Computed values

At the GLLB-SC level, tetragonal AlB$_3$N$_4$ [P$\bar{4}$m2, #115] (uniaxial strain ∥ [110]: +3%, transverse dimensions constant) shows a computed minimum direct energy gap of 5.486 eV.

At the HSE06 level, hexagonal ScAl$_2$N$_3$ [P$\bar{6}$m2, #187] (uniaxial strain ε = -1.5% along [1$\bar{1}$00]) shows a computed minimum direct energy gap of 3.749 eV, a ΔE vs. the undeformed cell of 1.371 meV per atom and a uniaxial tensile stress (negative in compression) of -2.498 GPa.